1. monoclinic hafnium(IV) oxide, substitutional carbon impurity at the oxygen site, charge +3, spin 1/2, on the O site with 3 Hf at a mean 2.08 Å, about C1 symmetry, nucleus: Hf with 7 O at 2.07 to 2.20 Å, 2.91 Å from the atom with the most spin: HSE06 hybrid DFT (remark: the isotropic part lacks core polarization) ¹⁷⁷Hf A-tensor eigenvalue of smallest magnitude 12.9 MHz, ¹⁷⁷Hf HFC principal value A$_{ii}$ (second largest in magnitude) 13.0 MHz, ¹⁷⁷Hf A-tensor eigenvalue of largest magnitude 18.1 MHz